crystal  space group  system  theory  remark  result
Mg2Pd2Pt4B  I4/mmm  -  HSE06  doubtful: it includes the strain energy of another functional's geometry  formation energy per atom -0.80 eV per atom
lithium niobate-type MgTiO3  -  manganese atom occupying a titanium lattice site, sublattice concentration 1/8  PBEsol  -  total spin moment ms of the cell 3 μ_B; largest on-site spin moment 2.452 μ_B
K2HgTe2(001) slab  C2/m  8.4 Å slab  MS-PBEl  -  EA 1.78 eV
Li2TlAsS4(100) slab  I-42m  16.5 Å slab  TM  -  calculated energy band gap 1.70 eV
MoIr5  C2/m  (110) surface, 10.4 Å film  r²SCAN  -  WF 5.31 eV
Sr4Mg3Zn2  -  (110) film, about 8 Å thick (on the ordered crystal's own axes), with In for the outermost Zn  r²SCAN  -  WF 2.83 eV
MgZn3STe3  Pm  -  MACE-MPA-0 (machine-learned potential)  -  mean atomic volume 28.3 Å3/atom
In2AlTe4(101) slab  I-42m  17.0 Å slab  PBEsol  -  WF 4.81 eV
MgMnIn4Se5S3  P1  -  PBEsol  -  mean atomic volume 23.9 Å3/atom
Sc3HfN4  Cmmm  -  HSE06  -  calculated energy band gap 0.00 eV
Hf3RhCu2  P4/mmm  -  PBEsol  -  lowest zone-center optical phonon frequency (negative if imaginary) 59.32 1/cm
VMo4(010) slab  C2/m  6.6 Å slab  rev-vdW-DF2  -  WF 5.11 eV